BaLa2FeS5 (I4/mcm), Sb-on-Fe substitution, site fraction 1/4
functional: optB88-vdW
net magnetic moment of the simulation cell (spin only): 11 Bohr magnetons
highest spin magnetic moment among all atomic sites: 3.086 Bohr magnetons

Ga4Al4P5As3 (Pmm2), neutral P-on-Ga antisite defect (site 2 of 4), 32-site supercell, all Δμ = 0 relative to the elemental phases
functional: DFT (LDA)
remark: doubtful: it includes the strain energy of another functional's geometry
ΔE_f: 2.31 eV

Mg4Pd2Sn5 (P2/m), neutral Sn-site vacancy (site 2 of 3), supercell of 33 atoms
functional: DFT-PBEsol
D(E) averaged from about 0.4 eV below to about 0.4 eV above E_F: 0.379 states/eV per atom

Zr2VFe3 (R-3m), Cu-on-Fe substitution, site fraction 1/12
functional: DFT-PBEsol
D(E) averaged from about 0.4 eV below to about 0.4 eV above E_F: 1.015 states/eV per atom
spin polarisation near the Fermi level: -14.13 %
net magnetic moment of the simulation cell (spin only): 4.436 Bohr magnetons
highest spin magnetic moment among all atomic sites: 0.876 Bohr magnetons

In3Ga2PSb4 (R3m), Ge substituting for Sb (site 2 of 4), 1 in 16
functional: DFT-HSE06
D(E) averaged from about 0.4 eV below to about 0.4 eV above E_F: 0.116 states/eV per atom

NbSn3S7Se (P3m1), Bi-on-Sn substitution (site 3 of 3), site fraction 1/9
functional: HSE06+D3(BJ)
D(E) averaged from about 0.4 eV below to about 0.4 eV above E_F: 0.188 states/eV per atom

Bi2Se3 (bismuth triselenide) (P21/m), (100) surface, d_slab = 21.7 Å
functional: optB86b-vdW
remark: doubtful: it includes the strain energy of another functional's geometry
surface energy σ: 0.24 J/m^2

SnGeSi4 (P3m1), neutral Si-on-Sn antisite defect (next to 3 Ge and 1 Si), supercell of 36 atoms
functional: DFT (LDA)
D(E) averaged from about 0.4 eV below to about 0.4 eV above E_F: 0.073 states/eV per atom

ZnAlNO (Pca21)
functional: DFT-r2SCAN
a: 5.480 Å
b-axis lattice constant: 6.316 Å
c: 5.100 Å
theoretical density: 4.605 g cm⁻³
avg. NN distance r_NN: 1.868 Å
average distance between Al and its 4 nearest neighbours: 1.858 Å

Cd4HgS3Se2 (R3m), (010) surface, d_slab = 6.3 Å
functional: DFT-r2SCAN
avg. NN distance r_NN: 2.528 Å
distance between the top and bottom atomic planes of the slab: 4.735 Å
shortest interatomic contact: 2.464 Å

HfZrAu2Ge4 (P4mm), Al-on-Ge substitution (next to 4 Au and 4 Hf), site fraction 1/16
functional: DFT-r2SCAN
a: 3.924 Å
c: 9.352 Å
⟨d_NN⟩ (dopant site, 8-fold coordination): 2.802 Å
relative variation of the volume per atom: 0.118 %

Ti4TaAl5 (P4/mmm)
functional: DFT-HSE06
calculated E_gap: 0.00 eV

SrGaSb (Pnma)
functional: DFT-HSE06
D(E) averaged from about 0.4 eV below to about 0.4 eV above E_F: 0.106 states/eV per atom

Ta2V3Mo (R-3m), neutral N in an interstitial position, 24-site supercell, all Δμ = 0 relative to the elemental phases
functional: MACE-MPA-0 (machine-learned potential)
remark: doubtful
ΔE_f: -1.40 eV

LaMoO4F (lanthanum fluoride molybdate) (C2/m), P-on-O substitution (site 1 of 3), site fraction 1/16
functional: PBEsol0
remark: doubtful
calculated largest gap near E_F: 2.267 eV

Ti2Pt3Ni3 (Pmmm), Hf-on-Ti substitution, site fraction 1/8
functional: r2SCAN+rVV10
D(E) averaged from about 0.4 eV below to about 0.4 eV above E_F: 0.485 states/eV per atom

MgMnAu2 (Fm-3m), (110) surface, d_slab = 4.5 Å
functional: DFT-HSE06
remark: doubtful: the result may have an error that comes from the set-up or the analysis
highest spin magnetic moment among all atomic sites: 4.556 Bohr magnetons

Cs2TlAs (P21/m), (010) surface, 5.0 Å film
functional: DFT-PBEsol
calculated E_gap: 0.54 eV

BaPtAuAs2 (P4/nmm), neutral N in an interstitial position, 30-site supercell, all Δμ = 0 relative to the elemental phases
functional: PET-OMat-S (machine-learned potential)
ΔE_f: 1.69 eV

Ba2SiSe3S (P21)
functional: MACE-MPA-0 (machine-learned potential)
G_VRH: 13.19 GPa
Hill-averaged Young's modulus: 34.05 GPa
maximum zone-centre phonon frequency ω_max of the modelled cell: 505.4 cm-1
energy of mixing ΔE_mix (reference states: Ba2SiSe4 and Ba2SiS4, both in space group P21/m): -4.609 meV/atom
ν_VRH: 0.291
aggregate compressional wave velocity V_P: 3.189 km s⁻¹

NiCu2Al3 (P4/mmm), (101) surface, d_slab = 11.2 Å
functional: DFT (LDA)
remark: doubtful: it includes the strain energy of another functional's geometry
surface energy σ: 1.82 J/m^2

Zr2CoGa3 (P63/mmc), (10-10) surface, d_slab = 13.5 Å
functional: DFT-PBEsol
WF: 3.73 eV

SnHfGe2O7 (C2)
functional: DFT-PBEsol
E_f: -2.10 eV per atom

Ta2NbTe4 (Pm)
functional: PET-OMat-S (machine-learned potential)
G_VRH: 32.18 GPa
Hill-averaged Young's modulus: 81.78 GPa
maximum zone-centre phonon frequency ω_max of the modelled cell: 233.1 cm-1
energy of mixing ΔE_mix (reference states: Nb3Te4 and Ta3Te4, both in space group P63/m): 0.321 meV/atom
ν_VRH: 0.271
aggregate compressional wave velocity V_P: 3.439 km s⁻¹